Computed values

compound & symmetry & case & expt. & functional & result \\
\hline
hexagonal LiCaPb & P-6m2, No. 187 & spin-orbit: if heavy & - & Eliashberg theory (on r²SCAN's linear response, with PBEsol's spin-orbit correction) & superconducting critical temperature T_c from the isotropic Eliashberg equations 0.0 K; r2SCAN superconducting critical temperature from the anisotropic Eliashberg equations with any spin–orbit coupling (SOC) correction applied 0.0 K; electron-phonon interaction constant λ 0.29; logarithmic average phonon frequency ω_log in r2SCAN, including any spin-orbit correction 10.7 meV; γ (r2SCAN, with SOC correction if any) 2.79 mJ/(mol K²); r2SCAN λ⟨ω²⟩ with spin-orbit correction where applied 91 meV² \\
orthorhombic Ba₂Pd₂Sn (0 1 0) & Immm, No. 71 & - & - & r²SCAN+rVV10 & workfunction 3.01 eV \\
hexagonal InZr₄N₃ (0001) & P6₃/mmc, No. 194 & - & - & r²SCAN & surface energy 1.88 J m-2 \\
tetragonal Hf₃Rh & I-42m, No. 121 & - & - & PBEsol & K_0 140 GPa \\
cubic ZrN & - & - & formation enthalpy -87 kcal/mol (298 K) & vdW-DF-cx & ΔH_f -1.98 eV per atom \\
monoclinic LaCoN₃ & C2/m, No. 12 & - & - & HSE06 & theoretical minimum direct energy gap 1.81 eV \\
Cu2HgSnTe4 & I-42m & - & - & r²SCAN, at 300 K with vibrations & phonon-corrected volume V at 300 K from the r2SCAN meta-GGA 30.59 Å^3/atom \\
zircon-type SmVO₄ & - & - & - & r²SCAN & BTE-calculated LTC along the a axis at 300 K using r2SCAN 8.14 W m⁻¹ K⁻¹; component of the lattice thermal conductivity tensor along b at 300 K (DFT-r2SCAN, BTE) 8.14 W m⁻¹ K⁻¹; κ_L,c(300 K) from DFT (r2SCAN) + phonon BTE 10.39 W m⁻¹ K⁻¹; MFP below which phonons contribute 50% of κ_lat at 300 K (r²SCAN, BTE) 42.9 nm; directionally averaged lattice thermal conductivity κ_l at 300 K for a monoisotopic composition (Peierls–Boltzmann equation, r2SCAN) 8.98 W m⁻¹ K⁻¹; four-phonon scattering rate of heat-carrying phonons normalized to their total rate at 300 K (Boltzmann equation, r2SCAN functional) 6.9 % \\
VCo & Pm-3m & - & - & r²SCAN & elastic shear modulus 106 GPa; tensile modulus 271 GPa \\
trigonal HgO & P3₂21, No. 154 & - & - & HSE06+D3 & HSE06 maximum zone-center phonon frequency without the non-analytical term correction 629 cm-1; relative contribution of the most intense peak to the total infrared intensity at the HSE06 level 48 %; band strength A of the most intense infrared absorption with the HSE06 hybrid functional 374 km/mol per formula unit; HSE06 total integrated infrared absorption intensity per unit volume 24.10 km/mol per Å³; frequency ω of the mode with the highest IR intensity at the HSE06 level 601 cm-1 \\
ilmenite CdTiO₃ & R-3, No. 148 & - & - & r²SCAN+rVV10 & lattice contribution to the thermal conductivity at 300 K, maximized over direction (Boltzmann equation, r2SCAN functional) 7.16 W m⁻¹ K⁻¹ \\
Ti4N3 & R-3m & (10-17) surface & - & r²SCAN & surface energy 1.73 J m-2 \\
monoclinic RbVHP₂O₈ & Pc, No. 7 & temperature: 300 & - & Boltzmann equation in PET-OMat, on a structure that the potential relaxed and DFT didn't & mean relative phonon linewidth at 300 K (BTE, machine-learning potential) 8.30 % \\
Cu2Ga2Te3S & C2 & - & - & r²SCAN & ΔH_f -0.41 eV per atom \\
AgInTeSe & Cc & - & - & r²SCAN+rVV10 & volume 30.4 Å^3/atom \\
hexagonal Sc₃Al (11-20) & P6₃/mmc, No. 194 & - & - & r²SCAN & surface energy 1.47 J m-2 \\